Crystal; Space group; Case; Functional; Remark; Result
(010)-oriented CoFeSi surface; Pnma; 7.4 Å film; vdW-DF2; doubtful: it includes the strain energy of another functional's geometry; surface energy γ 1.28 J/m^2
(100)-oriented CdBa₂P₂ surface; Cmc2₁; 6.7 Å film; PBEsol; -; theoretical energy gap 0.78 eV
Sc4Zn3Al; R-3m; (11-20) surface, 11.7 Å film; HSE12; doubtful: it includes the strain energy of another functional's geometry; surface energy γ 1.51 J/m^2
Co2TeO3Cl2; P21/m; -; PBEsol+DMFT; -; "largest screened d-shell local moment in the paramagnetic phase 2.861 Bohr magnetons; maximum instantaneous local moment of a d shell 2.888 Bohr magnetons"